Computed values

SrBi2S4 (space group Cmcm)
functional: r2SCAN shifted to the HSE06 gap+SOC
refractive index at 589 nm (along a): 4.29
refractive index at 589 nm (along b): 4.12
refractive index at 589 nm (along c): 3.90

monoclinic Np3Ba2S8 (space group C2/m, no. 12)
functional: r2SCAN+rVV10 shifted to the HSE06 gap
refractive index at 589 nm (perpendicular to the bc plane): 2.31
refractive index at 589 nm (along c): 2.69
refractive index at 589 nm (along b): 2.72

SrCuMg(PO4)2 (space group P-1)
functional: r2SCAN shifted to the HSE06 gap
refractive index at 589 nm (at 41° from b): 1.63
refractive index at 589 nm (at 45° from a): 1.69
refractive index at 589 nm (at 13° from c): 1.69

monoclinic BiAcAs2 (space group Pm, no. 6)
functional: r2SCAN+rVV10 shifted to the HSE06 gap
refractive index at 589 nm (along b): 3.73
refractive index at 589 nm (at 14° from a): 4.33
refractive index at 589 nm (at 19° from c): 5.82

monoclinic PuRb2F7 (space group C2/c, no. 15)
functional: r2SCAN shifted to the HSE06 gap
refractive index at 589 nm (at 14° from c): 1.64
refractive index at 589 nm (along b): 1.69
refractive index at 589 nm (at 50° from a): 1.72

MgHg2Se3 (space group Imm2)
functional: r2SCAN+rVV10 shifted to the HSE06 gap
refractive index at 589 nm (along a): 2.95
refractive index at 589 nm (along b): 2.87
refractive index at 589 nm (along c): 2.90

rhombohedral RhKF6 (space group R-3m, no. 166)
functional: r2SCAN shifted to the HSE06 gap
refractive index at 589 nm (across c): 2.74
refractive index at 589 nm (along c): 2.50

monoclinic TmKSiS4 (space group P21, no. 4)
functional: r2SCAN shifted to the HSE06 gap
refractive index at 589 nm (nearly perpendicular to the ab plane): 2.15
refractive index at 589 nm (along b): 2.20
refractive index at 589 nm (at 3° from a): 2.25

C8H6Br2CdN4 (space group Cmcm)
functional: r2SCAN+rVV10 shifted to the HSE06 gap
refractive index at 589 nm (along a): 2.10
refractive index at 589 nm (along b): 2.02
refractive index at 589 nm (along c): 1.70

monoclinic ordered Hf0.5Ti0.5I3 (space group C2/m, no. 12)
functional: r2SCAN+U+rVV10 shifted to the HSE06 gap
refractive index at 589 nm (along c): 2.03
refractive index at 589 nm (along b): 2.39
refractive index at 589 nm (along a): 2.39

trigonal TmPbRbBr6 (space group P312, no. 149)
functional: r2SCAN+rVV10 shifted to the HSE06 gap
refractive index at 589 nm (across c): 1.93
refractive index at 589 nm (along c): 1.87

Ba3Ce2(CO3)5F2 (space group C2/m)
functional: r2SCAN+U shifted to the HSE06 gap
refractive index at 589 nm (at 12° from c): 1.58
refractive index at 589 nm (along b): 1.71
refractive index at 589 nm (at 17° from a): 1.71
experimental value: refractive index 1.735 (cebaite-(Ce), monoclinic, at 589 nm, middle principal value)